Compound; System; Method; Remark; Result
Sc-doped wurtzite ZnO with Sc on 4.17% of cation sites and charge-compensating vacancies on 2.08% of cation sites; stress-free, Zn₄₅Sc₂O₄₈ SQS supercell, one configuration; r2SCAN meta-GGA; not checked against measurements; "ε⊥^S (static, E ⊥ c) 8.80; ε∥(0) for E ∥ c at fixed strain 11.01"
the reactant complex of the gas-phase ligand exchange HfF4 + SiH3N(CH3)2 → Hf(N(CH3)2)F3 + SiH3F; singlet; ωB97X-D3(BJ); -; "r(Hf–F) of the scissile bond 1.94 angstrom; Hf-F Mayer bond order (bond broken by the reaction) 0.88; r(Si–N) of the scissile bond 1.79 angstrom; Si-N Mayer bond order (bond broken by the reaction) 0.87; r_Hf–N (bond formed during the reaction) 2.41 angstrom; Mayer bond order of the Hf–N bond formed in the reaction 0.35"
H-terminated Si₀.₅Ge₀.₅(001)-(2×1) apart from the reaction site; reaction Ge2H6(g) → GeH3* + GeH3* (dissociative adsorption) at the two atoms of one dimer (bare Si and bare Si), surface supercell of 2.46 nm²; transition-state theory on rev-vdW-DF2//r2SCAN+rVV10; "r2SCAN+rVV10 missed its lab check on barriers; a lower path may exist; one random arrangement of the alloy"; "log10 of the rate in s⁻¹ per unoccupied site for gas-phase reactant at 1 Torr crossing the barrier at 400 °C 0.0; log10 of the rate in s⁻¹ per unoccupied site for gas-phase reactant at 1 Torr crossing the barrier at 600 °C 0.4; log10 of the rate in s⁻¹ per unoccupied site for gas-phase reactant at 1 Torr crossing the barrier at 800 °C 0.7; log10 of the rate in s⁻¹ per unoccupied site for gas-phase reactant at 1 Torr crossing the barrier at 1000 °C 0.9; log10 k (s⁻¹) for barrier crossing from the adsorbed state, 400 °C 7.7; log10 k (s⁻¹) for barrier crossing from the adsorbed state, 600 °C 8.7"
GaN; cobalt dopant on a gallium site, spin state with total moment 4 μB for defect charge 0 and 3 μB for defect charge -1; HSE06 hybrid DFT; "from an extrapolated curve; such barriers missed their lab check, and real ones can be far lower"; classical h⁺ capture barrier (CCD curve crossing, q_initial = -1) 0.45 eV